PBEsol on r2SCAN geometries run on cubic OsAl [Pm3̄m, no. 221], vacancy-mediated migration of silver, Os-site substitutional–vacancy pair, vacancy also on the Os site (remark: the same calculation in r2SCAN missed its lab check; an upper bound) finished: Ea for diffusion at constant cv = 2.92 eV
rev-vdW-DF2//r2SCAN+rVV10 run on 4H-SiC(0001), with one F on each top Si atom, etch step (*C)3SiF + F(g) → (*C)2SiF2 + *C• (F• breaking the Si-C back bond, from the Si side), 0.98 nm² cell (remark: r2SCAN+rVV10 missed its lab check on barriers; on the hexagonally stacked one of this polytype's two terraces; semilocal DFT tends to lower or remove radicals' barriers) finished: barrier height measured from the adsorbed state = 0.15 eV, ΔETS (relative to the separated reactants) = 0.04 eV, reverse activation barrier, Ea,rev = 1.58 eV
B3LYP-D4/C-PCM with no outer waters run on aqueous [Sn(C2H7NO)(OH)(H2O)]⁺, distorted seesaw, singlet, ligand bound by 1 alcohol OH and 1 amine N, protonated at coordinated alcohol O; ligand, in any protonation state: ethanolamine finished: max. harmonic vib. freq. = 3821 cm-1
HSE06 on r2SCAN+rVV10 geometries run on polar Pca2₁ phase of Hf₀.₅Zr₀.₅O₂ with 12.5 cat.% Gd and compensating vacancies on 3.12% of O sites, (001) film, +2% biaxial strain, Hf₁₄Zr₁₄Gd₄O₆₂ SQS cell, homogeneous polarization switching with polar and spacer layers interchanged (remark: not checked against measurements) finished: energy barrier to polarisation reversal, ΔEb = 30.9 meV per formula unit
PBE0-D3(BJ)/SMD//B3LYP-D4 run on aqueous MoO₂(OH)-OMoO₂OH + OH⁻ reaction (Mo–O cleavage, MoO₃ cluster model), extra explicit H2O: 6, etchant: 1 mol/L, reaction type: hydrolysis (remark: this method missed its lab check; the change with temperature is unreliable; the metal has fewer neighbors than in many solids, so may react far more easily than its film; the metal may hold too few waters; ωB97M-V's barriers on metals are below measured ones; forms with a further bridge, which can be much lower, were left out) finished: log10(k_Eyring/s⁻¹) per bond at 80 °C with 1 mol/L etchant = 9.5
transition-state theory on RPBE//r2SCAN+rVV10 run on amorphous SiO₂ with 4.1 × 10¹⁴ F atoms/cm², etch step (*O)3SiF + ClF3(g) → (*O)2SiF2 + *OClF2 (ClF3 breaking the Si-O back bond), Si site with initial bond lengths Si-F 1.56 Å and Si-O 1.61, 1.62, 1.64 Å, breaking the 1.64 Å bond, 1.45 nm² cell (remark: r2SCAN+rVV10 missed its lab check on barriers; a lower path may exist; one patch of a glass that a learned potential made; one site of one small amorphous model; the surface is metastable, as it has a lower form) finished: log10 of the rate of passage through the TS in s⁻¹ per free site from the gas-phase reactant at 1 Torr and 25 °C = -22.4, log10 of the rate of passage through the TS in s⁻¹ per free site from the gas-phase reactant at 1 Torr and 250 °C = -12.5, log10 of the rate of passage through the TS in s⁻¹ per free site from the gas-phase reactant at 1 Torr and 600 °C = -7.1
G0W0@ωB97X-D3(BJ)//ωB97X-D3(BJ) run on gaseous SiF2BrI, name: bromodifluoroiodosilane finished: vertical ionization energy from occupied level 1 (counted from the HOMO, degenerate levels as one) = 10.7 eV, vertical ionization energy from occupied level 2 (counted from the HOMO, degenerate levels as one) = 11.9 eV, vertical ionization energy from occupied level 3 (counted from the HOMO, degenerate levels as one) = 11.9 eV, vertical ionization energy from occupied level 4 (counted from the HOMO, degenerate levels as one) = 12.8 eV, vertical ionization energy from occupied level 5 (counted from the HOMO, degenerate levels as one) = 14.8 eV, vertical ionization energy from occupied level 6 (counted from the HOMO, degenerate levels as one) = 16.1 eV
r2SCAN+rVV10 run on Pca2_1 Hf₀.₅Zr₀.₅O₂ (001) slab in vacuum (4 cation layers), c-axis polarization, alternating hafnium and zirconium planes, H₂O uptake of 2 per 26 Å² per side (remark: not checked against measurements) finished: parent-crystal ΔE vs. bulk monoclinic (P21/c) = 39.3 meV per cation
DD-PBE0 on HSE06 geometries run on wurtzite gallium mononitride [P6₃mc, no. 186], Fᵢ–Mn_Ga complex, charge -1, spin 2, about Cs symmetry, nucleus: Ga with 4 N at 1.94 to 1.96 Å, 3.2 Å from the atom with the most spin (remark: the isotropic part lacks core polarization) finished: isotropic hyperfine parameter a(⁶⁹Ga) = 17.8 MHz, Ga-69 dipolar hyperfine constant A_dip (A∥ = A_iso + 2A_dip) = 1.21 MHz
RPBE ΔSCF on r2SCAN+rVV10 geometries run on Ru(0001)-(1×1)-H with H in all fcc hollows, C atom (in C12H33HfN4, which has no bond to the surface; bonded to 2 H, N and C; C-N 1.50 Å, C-C 1.51 Å; one of 3 alike) of reacted Hf(NEtMe)4 (turned into C12H33HfN4 (with H from the slab, with no bond to the surface)), adsorbed at a surface density of 0.63 × 10¹⁴ per cm² (remark: its lab check passed, but had no case like this; other products may be lower; the hole is probably overscreened in this small cell) finished: C 1s binding energy (referenced to the Fermi level, calibrated to one measured line) = 286.67 eV
r2SCAN-D4/SMD//B3LYP-D4 run on Si–Si bond rupture in aqueous medium with OH⁻ as the etching species (silicon represented by the cluster Si(SiH₃)₂(OH)–SiH₃), associative pathway, 2 additional explicit waters, etchant concentration 1 mol/L (remark: this method missed its lab check) finished: G_rel of the product complex (25 °C, reference: infinitely separated reactants) = -98.0 kJ/mol
RPBE//r2SCAN+rVV10 run on (100) HfF₄, reaction Hf* + 4 F* + 2 Hdmae(g) → Hf vacancy + HfF2(dmae)2(g) + 2 HF(g) (dmae = 2-dimethylaminoethoxide) at a top Hf atom (originally bonded to 6 F), 1.52 nm² surface cell (remark: r2SCAN+rVV10 missed its lab check on which materials etch) finished: overall reaction energy, normalised to the number of atoms removed = 1.49 eV
rev-vdW-DF2 run on subsurface H interstitial in Pd(111), adsorbate density 15.1 H nm⁻² (9/cell), lowest-energy subsurface position of the weakest-bound atom for depths down to 2.15 Å, remaining adsorbates on the surface finished: wavenumber ν̃ of the lowest of three localised hydrogen vibrations in a static lattice = 423 cm-1, second lowest of the three H normal-mode frequencies in a rigid host = 459 cm-1, highest of the three vibrational frequencies of H (host atoms fixed) = 467 cm-1
HISS run on bixbyite In2O3 [Ia-3], Au on In's site, on the In site with 6 O neighbours at a mean 2.18 Å, net spin 0 μB at charge +2 and 1 μB at charge +1 (remark: one charge is never the lowest (negative U); this method missed its lab check) finished: ε(+2/+1) − Ev = 1.81 eV, Ec − ε(+2/+1) = 1.74 eV
BEEF-vdW on rescaled rev-vdW-DF2 geometries run on inward diffusion of C at the Ni-terminated δ-Ni2Si(100) surface, axes b < a < c, 1.9 C atoms/nm², from its most stable site up to 2.15 Å deep to that 2.15 to 4.3 Å deep (remark: not checked against measurements; the saddle leads to a state with a displaced host atom) finished: overall energy barrier without zero-point correction = 1.40 eV
RPBE//rev-vdW-DF2 run on CH₃CH₂OH* → CH₃CHOH* + H* on Ir(111) with 2.5 nm⁻² of preadsorbed N,N'-dimethylacetamidinate, 1.61 nm² cell, Me-amd: N,N'-dimethylacetamidinate (remark: it binds differently on the clean surface; the clean surface's cell may differ in width) finished: ΔΔE_TS (covered − clean, each vs. gas phase) = 0.62 eV